Simulation summary

When substitutional Cr on the Al site (CrAl) in FeSi-type AlPt (1 out of 16) is calculated with AM05, the DOS within ~0.4 eV of E_F is 0.289 states/eV per atom, the spin polarisation of the electronic states near the Fermi level is 33.17 %, the net spin magnetisation per cell is 2.835 Bohr magnetons and the largest local magnetic moment (spin contribution) is 2.896 Bohr magnetons.

We ran rMS-RPBEl on substitutional Li on the Au site (LiAu) in AuTi4C2As [P-6m2] (1 out of 4) and found that its DOS within ~0.4 eV of E_F is 0.634 states/eV per atom.

We ran MACE-MPA-0 (machine-learned potential) on Sn3Co4Mn4Ti4Ge [P-43m] and found that its isotropic aggregate V_S is 3.003 km s⁻¹ and its Debye temperature Θ_D from the average sound velocity is 414.1 K.

We ran DFT-PBEsol on a two-dimensional crystal of TaMoSe4 (tantalum molybdenum selenide) [Pmma] (number of layers: 4) and found that its work function is 5.54 eV.

When the (100) surface of Zr4NiS8 [C2/m] (12.5 Å film) is calculated with PET-OMat-S (machine-learned potential), the surface energy γ is 1.21 J/m2.

We ran DFT (r2SCAN) on Au substituting for Ag in AgCuCdGeSe4 [I-4] (1 in 4) and found that its a is 5.891 Å, its lattice parameter c is 11.36 Å, its mean distance between the dopant and its 4 nearest neighbours is 2.601 Å and its change in average atomic volume is -0.130 %.

When a neutral As interstitial in Sr5Si2As [I4/mcm] (32-atom cell, from the pure elements) is calculated with PET-MAD-S 1.6 (machine-learned potential), the formation enthalpy is -1.16 eV.

We ran BEEF-vdW on Hf4TaMo3Ge4 (hafnium tantalum molybdenum germanide) [Pm] and found that its volume is 17.6 Å³/atom.

When Sc2Pd3PtZn3 intermetallic [Cm] is calculated with PET-OMat-S (machine-learned potential), the G_VRH is 38.97 GPa, the Hill-averaged Young's modulus is 105.5 GPa, the maximum phonon frequency at Γ (simulation cell) is 241.6 1/cm, the mixing enthalpy with respect to C2/m Sc2Pt4Zn3 and C2/m Sc2Pd4Zn3 is -7.915 meV/atom, the ν (Hill average) is 0.354 and the isotropic aggregate V_P is 4.323 km s⁻¹.

We ran B1WC on substitutional Sb on the Bi site (SbBi) in BaAgBiSe3 (barium silver bismuth selenide) [P21/m] (1 out of 4) and found that its calculated widest band gap in the vicinity of the Fermi level is 1.557 eV and its calculated energy gap between occupied and unoccupied states is 1.557 eV.

We ran SevenNet-0 (machine-learned potential) on a neutral missing Co atom (VCo) in Cr2Co intermetallic [I4/mmm] (in the cobalt-rich limit, using a cell of 27 atoms) and found that its formation enthalpy is 1.36 eV.

We ran r2SCAN+SOC on the (100) surface of Zr3Ta2C5 (zirconium tantalum carbide) [C2/m] (thickness t = 14.0 Å) and found that its work function is 4.65 eV.

When a (110) surface slab of ThAu2In intermetallic (with a thickness of about 12 Å) is calculated with DFT-PBEsol, the DOS within ~0.2 eV of E_F is 0.584 states/eV per atom.

When the (101) surface of Cu2ZrF8 (copper zirconium fluoride) [I422] (thickness t = 14.1 Å) is calculated with HISS, the calculated energy band gap is 6.08 eV.

When the (11-20) surface of ZrPtGe (zirconium platinum germanide) [P63mc] (thickness t = 8.6 Å) is calculated with hybrid DFT (HSE06), the DOS within ~0.2 eV of E_F is 0.300 states/eV per atom.

We ran DFT (r2SCAN) on Cd6S4TeSe [C2] and found that its crystal density is 6.294 g/cm3, its average nearest-neighbor distance is 2.692 Å, its a is 6.875 Å, its b-axis lattice constant is 11.96 Å, its lattice parameter c is 6.866 Å and its angle between the a and c axes of the conventional cell is 109.4 deg.

When Si8Ge5CSn2 [Pm] is calculated with PET-OMat-S (machine-learned potential), the G_VRH is 36.20 GPa, the Hill-averaged Young's modulus is 92.67 GPa, the maximum phonon frequency at Γ (simulation cell) is 552.8 1/cm, the mixing enthalpy with respect to R3m Si4C3Sn and R3m Si4Ge3Sn is 108.7 meV/atom, the ν (Hill average) is 0.280 and the Vickers hardness H_V from an empirical formula is 5.466 GPa.

We ran hybrid DFT (HSE06) on Na2InRhO4 (sodium indium rhodium oxide) [P2/m] and found that its calculated widest band gap in the vicinity of the Fermi level is 3.047 eV and its calculated energy gap between occupied and unoccupied states is 3.047 eV.

We ran hybrid DFT (HSE06) on a neutral Hf-on-Ba antisite defect (HfBa) in Ba2HfFeO6 (barium hafnium iron oxide) [Fm-3m] (30-atom cell, chemical potentials of the pure elements) (remark: doubtful: it includes the strain energy of another functional's geometry) and found that its formation enthalpy is -4.38 eV.

When the (110) surface of ZrNH [F-43m] (3.5 Å film) is calculated with HISS, the ionisation energy is 5.81 eV.

We ran r2SCAN+rVV10 on substitutional Fe on the Bi site (FeBi) (site 1 of 2) in La4Bi3Te (lanthanum bismuth telluride) [I4/mmm] (1 out of 12) and found that its substitution energy E_sub is 5.13 eV.

When Fe substituting for Mn in Cd2MnHgTe4 [Pmm2] (1 in 4) is calculated with hybrid DFT (HSE06) (remark: doubtful: it includes the strain energy of another functional's geometry), the substitution energy E_sub is 0.80 eV.

When a neutral missing Mg atom (VMg) in MgCu5 intermetallic [P6/mmm] (in the copper-rich limit, using a cell of 36 atoms) is calculated with hybrid DFT (HSE06) (remark: doubtful: it includes the strain energy of another functional's geometry), the formation enthalpy is 1.94 eV.

When SrNi2Ga9 [P6/mmm] is calculated with MS-B86bl, the DOS within ~0.4 eV of E_F is 0.335 states/eV per atom.